First-principles data

- rhombohedral La₅Zr₃N₈ (R3̄m): r2SCAN crystallographic density Dx 7.21 g/cm3, signed distance to the hull of all other phases (positive above) 55 meV/atom, cohesive energy of the solid 6.34 eV atom⁻¹, D(EF) 0.26 per eV per atom
- tetragonal sodium orthovanadate (I4̄2m): r2SCAN volume per atom 15 Å^3/atom
- orthorhombic Mg₂HgTe₃ (Imm2): r²SCAN+rVV10 crystallographic density Dx 5.17 g/cm3, signed distance to the hull of all other phases (positive above) 12 meV/atom, cohesive energy of the solid 2.71 eV atom⁻¹
- tetragonal KGaTe₂ (I4̄2d): HSE06 theoretical energy gap 2.1 eV
- rhombohedral ZnMnCl₄(101̄4) slab (R3̄m): r²SCAN+U+rVV10 E_surf 0.3 J m-2
- tetragonal BaCdBi₂(101) slab (I4/mmm): r²SCAN+rVV10 E_surf 0.6 J m-2
- hexagonal PaIn (P6̄m2): the Boltzmann equation for a metal (on r²SCAN's electron-phonon coupling, with PBEsol's spin-orbit correction) r2SCAN electron mean free path at 300 K, including any spin-orbit correction 8.6 nm, resistivity due to electron-phonon scattering at 300 K 10.54 micro-ohm cm, 300 K resistivity of 8-nm-wide square nanowires from r2SCAN, corrected for spin-orbit interaction where applicable 14.8 micro-ohm cm, r2SCAN Drude scattering time τ of electrons at 300 K, including any SOC correction 14.6 fs, ρ_max/ρ_min over directions (r2SCAN, SOC-corrected where applicable) 2.22, phonon-limited resistivity at 300 K along the most conductive direction (r2SCAN, with any spin-orbit correction) 8.61 micro-ohm cm
- Ti3Sn7O20 (Cmmm): r²SCAN with the gap of HSE06, with independent particles largest principal static electronic refractive index n(0) 2.14, single-oscillator energy E0 8.5 eV
- Cu3Au-type PaIr₃: r2SCAN shear modulus G 138 GPa, Young's modulus 356 GPa
- HoAlO3 (Pnma): HSE06 (remark: 4f levels left out) theoretical minimum direct band gap 7.69 eV
- orthorhombic BaMnTe₂ (Pnma): r²SCAN+rVV10 volume per atom 35 Å^3/atom
- tetragonal ScNbNi₂Sn₂ (I4̄2d): r²SCAN+rVV10 shear modulus G 80 GPa, Young's modulus 201 GPa